Computed values

Formula & Space group & System & Theory & Remark & Result \\
\hline
clean Pd(111) single-crystal surface & - & ordered monolayer of the amine C18H39N (R-NH2 → RNH2*, R = octadecyl), 4.36 molecules per nm², 2 per cell & r2SCAN+rVV10 on rev-vdW-DF2 geometries & this kind of calculation missed its lab check; r2SCAN+rVV10's magnetism here may be an artefact; such changes were mostly too negative & change in work function after coating (Δφ) -2.98 eV \\
gas-phase dissociative ionization e⁻ + PtCl2(tmeda) → PtCl(tmeda) + Cl⁺ + 2 e⁻ & - & tmeda: tetramethylethylenediamine & ωB97M-V//ωB97X-D3(BJ) & not checked against measurements & thermochemical threshold at 0 K 17.02 eV \\
an extra Ir atom in amorphous Zn2SiO4 & - & charge 0, mean over cells & r²SCAN & not checked against measurements; a learned potential made the glass; charge or spin leaves the guest in some cells & migration energy barrier to a distance of 10 Å, referenced to the lowest site 2.48 eV \\
O vacancy near the GeO$_{2}$-on-Ge(001) interface after F addition to the defect & - & 0.4 Å into the amorphous GeO2 from interface 1 & HSE06 & one site in one model & total spin moment in charge state +1 0.00 μ_B; minimum bond length at the F atom (F–Ge bond), charge state +1 1.770 Å; intrinsic atomic orbital charge, F atom, q = +1 -0.54 e \\
α-cristobalite SiO2(101) with 4.9 single silanols per nm² & - & C atom (in C4H12NO3Si; bonded to 3 H and O) of the adsorbed product of the step O-SiMe2(NMe2)* + O3 → O-SiMe(NMe2)(OOOMe)* (earlier: SiMe2(NMe2)2 binds at O-H and loses NMe2 as HNMe2), coverage 0.61 per nm² & PBEsol ΔSCF on r2SCAN+rVV10 geometries & its lab check passed, but had no case like this; the product may have lower forms & C 1s core-level binding energy (CLBE, from the surface's pre-adsorption vacuum level, aligned to one measured peak) 291.49 eV \\
reaction RhCp(CO)* → Rh(CO)* + (Cp)* on Rh(100) & - & - & harmonic transition-state theory on optB88-vdW//rev-vdW-DF2 & the same calculation in rev-vdW-DF2 missed its lab check on barriers & log10 of the reverse rate coefficient in s⁻¹ per surface site at 300 °C, for unit coverages of the reacting species 5.3 \\
bare TiN(100) & - & In atom (bonded to 3 Cl) of intact adsorbed InCl3, coverage 0.86 per nm² & r2SCAN+rVV10 & partly dissociated, with a bond stretched by over 18% & length of the shortest indium–chlorine bond 2.70 Å; longest In–Cl bond length 2.82 Å; height above the topmost non-hydrogen atom of the adsorbate-free surface 4.1 Å \\
magnesium monoxide & - & titanium–aluminum defect pair (TiMg–AlMg), charge +1, spin 1, about C2v symmetry, nucleus: Ti with 6 O at 2.14 to 2.17 Å, part of the defect and with the most spin & PBEsol on HSE06 geometries & transition-metal guests' couplings missed their lab check; much of the isotropic part may be the PAW potential's error; the orbital term is left out, and may be large & ⁴⁷Ti isotropic hyperfine coupling constant 27.2 MHz \\
amorphous In-Zn oxide (In:Zn = 1:5) & - & In atom (with a share of the trapped electrons; neighbours O at 2.11, 2.21, 2.21 and 2.57 Å; nearest metal Zn at 2.55 Å; 3.24 Å from the defect) at interstitial H (charge -1; as a hydroxyl; nearest metals Zn at 2.4 Å, Zn at 2.4 Å, Zn at 2.7 Å, Zn at 2.7 Å and Zn at 3.0 Å) & HSE06 on r2SCAN geometries & such values missed their lab check, which had only other elements; a learned potential made the glass; it may ionize in a larger cell; metals trap two of the electrons, and in HSE06 such forms are almost never as stable as charge +1; includes a lasting rearrangement of the glass & ¹¹⁵In NMR quadrupolar coupling parameter C_Q -336 MHz; asymmetry parameter η of the electric field gradient tensor 0.52 \\
reaction of the HF$_{2}$⁻ anion with WO$_{2}$(OH)–OWO$_{2}$OH (model compound for WO$_{3}$) that cleaves the W–O linkage in water & - & 4 further explicit waters, etchant at 1 mol/L, a path on which the metal first binds the new group & ωB97M-V/SMD//B3LYP-D4 & this method missed its lab check; includes the metal's uptake of water; the metal may hold too few waters; forms with a further bridge, which can be much lower, were left out & electronic energy of INT3 with respect to the isolated reactants, target bond still intact and a new group other than water coordinated to the metal -175.5 kJ mol⁻¹; electronic energy of the fourth saddle point (W–O dissociation step) relative to the separated-reactant asymptote -149.7 kJ mol⁻¹; electronic energy of the exit-channel complex relative to the separated-reactant asymptote -164.4 kJ mol⁻¹ \\
the reaction SiH2Cl2* → SiH2Cl* + Cl* on Si-terminated TaSi2(10-12) precovered with 9.2 Cl per nm² & - & 1.53 nm² cell & RPBE//rev-vdW-DF2 & not checked against measurements; the surface itself rearranges; the layer rearranges into a lower form than its reference; it may split as it lands; the layer rearranges into a higher form than its reference, and a lower one may exist; an adsorbed state may be short-lived; the layer has a lower arrangement that the search missed; may include a further rebuilding of the surface; the layer is metastable & energy of reaction with all species adsorbed separately 2.59 eV \\
the reaction TaI* → Ta* + I* on Al-terminated Al3Ta(110) precovered with 17.2 Al per nm² & - & 1.4 nm² cell & RPBE//rev-vdW-DF2 & the surface itself rearranges; an adsorbed state may be short-lived; the barrier may be far too high, as the path may not begin at the reactant's lowest pose; only an estimate, as no saddle converged; the top lies below the separated reactants or products & E$_{a}$ from the adsorbed reactant 0.59 eV; activation energy of the reverse reaction from the separately adsorbed products -0.32 eV \\
regular Si-O bond near the interface of an amorphous SiO$_{2}$ film on β-Ga$_{2}$O$_{3}$($\bar{2}$01) & - & 1.7 Å into the amorphous SiO2 from interface 1, total charge 0, reaction: Si-O + H2 → Si-H + H-O & HSE06 + transition-state theory with a kT/h prefactor & one path at one site in one model; the bonds that change differ from those named; an end point may not be fully relaxed; more than one step, with one saddle converged; not checked against measurements & log10 of the backward rate constant in s⁻¹, including ZPE correction, at 125 °C -6.6; log10 of the backward rate constant in s⁻¹, including ZPE correction, at 400 °C 1.6 \\
bare θ-TaN(0001), ending in Ta & - & Si atom (in C4H12NSi; bonded to N and 2 C, and to 2 Ta of the surface) of reacted SiMe2(NMe2)2 (split into C4H12NSi (on Ta) and C2H6N (on Ta)), coverage 1.12 per nm² & r2SCAN+rVV10 & the surface is metastable, as it has a lower form; other products may be lower & bond length d(Si-N) 1.85 Å; length of the shortest silicon–carbon bond 1.91 Å; longest Si–C bond length 1.92 Å; closest Si–Ta contact distance to the surface 2.72 Å; length of the longest bond from silicon to surface tantalum 2.74 Å; height above the topmost non-hydrogen atom of the adsorbate-free surface 2.2 Å \\
Si2N2O & Cmc21 & Ge on Si's site, net spin 1 μB at charge -1 and 0 μB at charge -2 & DD-r2SCAN + one-dimensional multiphonon theory with HSE06 coupling & one charge is never the lowest (negative U); it has rearranged away from the named sites; the same atoms are lower as another defect; one vibration describes it poorly; depends on where the coupling is taken; such values missed their lab check badly, and real capture can be far faster & direct MPE electron capture cross section at 300 K (initial charge -1) 3.7e-17 cm² \\
indium gallium zinc oxide (ZnInGaO$_{4}$) & R3m, rhombohedral & Er-on-In substitution, single-mode relaxation time approximation, ordered lattice, neutral defects, n$_{def}$ = 1e20 cm⁻³, T = 300 K & PBEsol (partly with r2SCAN force constants) + T-matrix and Boltzmann transport & the same calculation in r2SCAN missed its lab check; the real, disordered material conducts heat much less well & phonon mean free path Λ corresponding to a normalized cumulative thermal conductivity of 50% 180 nm \\